Calculated properties

r2SCAN gives Sr<sub>2</sub>Bi<sub>3</sub>V<sub>3</sub>O<sub>14</sub> (space group P-1, #2) an E<sub>hull</sub> of 3 meV atom⁻¹, an E<sub>coh</sub> per atom of 5.33 eV/atom, a mass per unit volume of 5.91 g cm⁻³ and a SOC-corrected formation energy of -2.347 eV/atom.

r2SCAN predicts that TaMnSi<sub>2</sub> (space group Immm, #71) has a Bader volume averaged over Ta sites of 13.8 Å³, a Bader volume averaged over Mn sites of 10.9 Å³ and a Bader volume averaged over Si sites of 14.2 Å³.

r2SCAN predicts that SrPt3Cu2 (space group P6/mmm) has a plasma energy ħω_p of 3.86 eV, a v<sub>F</sub>,rms of 4.82 ×10⁵ m/s, an interconnect figure of merit ρλ of 18.3 ×10⁻¹⁶ Ω m², a plasma frequency along the direction where it is lowest of 3.83 eV, a maximum plasma energy ħω_p of 3.91 eV and a best-axis ρλ of 18.0 ×10⁻¹⁶ Ω m².

r2SCAN+rVV10 gives C<sub>5</sub>H<sub>4</sub>ClNO<sub>3</sub>S (space group P2<sub>1</sub>/c, #14) a 2p-projected electron count per N site in the occupied bands of 3.5, a barycentre of the filled part of the N 2p band referenced to the valence band edge E<sub>v</sub> of -6.64 eV, a 3p-projected electron count per S site in the occupied bands of 1.5, a barycentre of the filled part of the S 3p band referenced to the valence band edge E<sub>v</sub> of -6.26 eV, a 3p-projected electron count per Cl site in the occupied bands of 5.0 and a barycentre of the filled part of the Cl 3p band referenced to the valence band edge E<sub>v</sub> of -2.85 eV.

r2SCAN gives La<sub>3</sub>Rh<sub>2</sub>Ga<sub>3</sub> (space group P-62m, #189) a distance between the nearest rhodium and gallium atoms of 2.54 angstrom and a distance between the nearest lanthanum and rhodium atoms of 3.16 angstrom.

r2SCAN gives PuRu<sub>2</sub> (space group Fd-3m, #227) an unscreened Drude plasma energy of 3.83 eV, a lowest volume plasmon energy E<sub>p</sub> of 10.54 eV, a plasmonic figure of merit −ε′/ε″ at 633 nm of 0.20, a solar absorptance of an opaque sample of 33 %, a T<sub>vis</sub> of a 10 nm film of 13 % and an average interband ε₂ between 800 and 2500 nm of 65.

r2SCAN gives GaAl7 (space group Fm-3m) a Bader volume averaged over Ga sites of 20.1 Å³ and a Bader volume averaged over Al sites of 15.4 Å³.

r2SCAN predicts that Mn<sub>5</sub>Co<sub>6</sub>Si (space group Immm, #71) (remark: metallic, and in good metals electrons carry most of the heat) has a bulk/shear modulus ratio of 1.67, a longitudinal sound velocity of 6.92 km s⁻¹, a transverse sound velocity of 3.99 km s⁻¹, a Debye-averaged speed of sound of 4.43 km s⁻¹, a Θ<sub>D</sub> of 589 K and a κ<sub>ph</sub>,min of 1.7 W/m-K.